DFT results

compound & case & method & remark & result \\
\hline
BH$_{3}$(a) → BH$_{2}$(a) + H(a) on the Ru(0001) surface with a preadsorbed fluorine density of 11.8 atoms/nm² & 1.02 nm² cell & r²SCAN+rVV10//rev-vdW-DF2 & not checked against measurements & reaction energy relative to isolated adsorbed species, without coadsorbate interactions 0.58 eV \\
the reaction CH3C* + O* → CH2C* + OH* on Rh(211) & - & RPBE//rev-vdW-DF2 & not checked against measurements & reaction energy relative to isolated adsorbed species, without coadsorbate interactions 0.15 eV \\
amorphous SiO$_{2}$ with 4.1 OH per 100 Å² of surface & reaction O-H* + butanal → O-(butanal·H)*, 1.45 nm² cell & optB88-vdW//r²SCAN+rVV10 & not checked against measurements; one patch of a glass that a learned potential made; the slab has a lower form & adsorbed-product state energy with respect to the isolated reactants -0.81 eV \\
CH$_{3}$NCH$_{2}$(a) → CH$_{3}$NCH(a) + H(a) on the Mo(321) facet & - & optB88-vdW//rev-vdW-DF2 & not checked against measurements & reaction energy relative to isolated adsorbed species, without coadsorbate interactions -0.45 eV \\